Simulation summary

r2SCAN meta-GGA predicts that hexagonal NbV6Sn6 intermetallic (P6/mmm) has a quadrupole coupling size (V) of 7.82 MHz and a highest NQR line (V) of 1.60 MHz.